First-principles data

Q: What does r2SCAN+rVV10 on rev-vdW-DF2 geometries give for an ordered monolayer of the amine C6H7N (R-NH2 → RNH2*, R = phenyl) on clean wurtzite ZnO(10-10) (remark: not checked against measurements; a small difference, which magnifies errors)?
A: The energy change per molecule added on taking the packing density from 2.39 to 2.98 per nm² (negative if energy is released) is -1.6 eV and the energy change per molecule added on taking the packing density from 2.98 to 3.98 per nm² (negative if energy is released) is -1.4 eV.

Q: What does r2SCAN+rVV10 on rev-vdW-DF2 geometries give for an ordered monolayer of the sulfonic acid C12H26O3S (R-SO3H → RSO3* + H*, R = dodecyl, H* on a surface anion) on bare RuO2(110) (remark: not checked against measurements; r2SCAN+rVV10's magnetism here may be an artefact; a small difference, which magnifies errors; at one density or more, not every molecule is bonded to the surface; at one density or more, protons moved, so the layer isn't quite the equation's product; at one density or more, without spin, though the layer may be magnetic)?
A: The energy change per molecule added on taking the packing density from 3.40 to 5.10 per nm² (negative if energy is released) is -1.8 eV.

Q: What does BEEF-vdW on rev-vdW-DF2 geometries give for an ordered monolayer of the phosphonic acid C8H19O3P (R-PO(OH)2 → RPO3H* + ½ H2, R = octyl) on bare Al(111) (remark: not checked against measurements; a thicker slab binds a little more weakly; a small difference, which magnifies errors)?
A: The energy change per molecule added on taking the packing density from 3.63 to 4.15 per nm² (negative if energy is released) is -2.5 eV and the energy change per molecule added on taking the packing density from 4.15 to 4.84 per nm² (negative if energy is released) is -1.4 eV.

Task: estimate the rev-vdW-DF2 result for an ordered monolayer of the thiol C11H24S (R-SH → RS* + ½ H2, R = undecyl) on bare (110)-oriented NiAl surface (remark: not checked against measurements; a small difference, which magnifies errors).
Answer: energy change per molecule added on taking the packing density from 3.46 to 4.33 per nm² (negative if energy is released) -1.7 eV

Q: What does rev-vdW-DF2 give for an ordered monolayer of the alcohol C10H5F17O (R-OH → RO* + H*, R = 1H,1H,2H,2H-perfluorodecyl, H* on a surface anion) on clean monoclinic ZrO2(001) (remark: not checked against measurements; the surface may rebuild to a lower form; a small difference, which magnifies errors; at one density or more, the reference surface relaxed to a lower form)?
A: The energy change per molecule added on taking the packing density from 1.86 to 2.48 per nm² (negative if energy is released) is -2.5 eV.

Q: What does rev-vdW-DF2 give for an ordered monolayer of the carboxylic acid C12H24O3 (R-COOH → RCOO* + ½ H2, R = 11-hydroxyundecyl) on bare Ta(110) surface (remark: not checked against measurements; a small difference, which magnifies errors; at one density or more, a carboxylate has bent over, and binds through its carbon too)?
A: The energy change per molecule added on taking the packing density from 3.72 to 4.35 per nm² (negative if energy is released) is -3.1 eV and the energy change per molecule added on taking the packing density from 4.35 to 5.21 per nm² (negative if energy is released) is -3.4 eV.

Q: What does optB88-vdW on rev-vdW-DF2 geometries give for an ordered monolayer of the carboxylic acid C7HF5O2 (R-COOH → RCOO* + H*, R = pentafluorophenyl, H* on a surface anion) on bare (0001)-oriented α-Al2O3 substrate (remark: not checked against measurements; a small difference, which magnifies errors)?
A: The energy change per molecule added on taking the packing density from 2.56 to 3.41 per nm² (negative if energy is released) is -3.5 eV.

Q: What does r2SCAN+rVV10 on rev-vdW-DF2 geometries give for an ordered monolayer of the thiol C6HF5S (R-SH → RS* + ½ H2, R = pentafluorophenyl) on bare Ni(111) surface (remark: not checked against measurements; a small difference, which magnifies errors; at one density or more, a lower structure may have been missed)?
A: The energy change per molecule added on taking the packing density from 2.75 to 3.21 per nm² (negative if energy is released) is -2.7 eV.